DFT results

formula & space group & system & theory & remark & mean electron mass [electron masses] & measured \\
\hline
MgZn5O6 & R3 & +3% biaxial strain parallel to (10-10), zero out-of-plane strain & GGA-PBEsol & - & 0.17 & - \\
LaLuAl2O6 & R32 & - & WC & - & 1.64 & - \\
In2Ga3N5 & R3m & - & GGA-PBE & doubtful: the gap is so narrow that the bands may be inverted & 0.04 & - \\
Mg2Zn3O5 & Imm2 & biaxial ε_∥ = -3%, (010) plane & r²SCAN & - & 0.29 & - \\
high quartz (SiO2) & - & +1.5% [1-100] uniaxial strain & GLLB-SC & - & 0.56 & SiO2 (amorphous): electron mass = 0.5 m_e (film, tunnelling effective mass, thermally grown thin oxide, Fowler-Nordheim tunnelling) \\
SrMg2Sb2 & P-3m1 & - & GGA-PBE & - & 0.30 & - \\
Sr2HfTiO6 & P4/mmm & - & r²SCAN & - & 0.69 & - \\
kyanite (Al2SiO5) & P-1 & +2% uniaxial strain along [001] & GGA-PBE & - & 0.40 & - \\